crystal, symmetry, method, remark, ΔH_f [eV/atom]
BaAt₂, P3̄m1, rev-vdW-DF2, -, -1.75
Hf4C3O, Cmmm, rSCAN, doubtful: it includes the strain energy of another functional's geometry, -1.65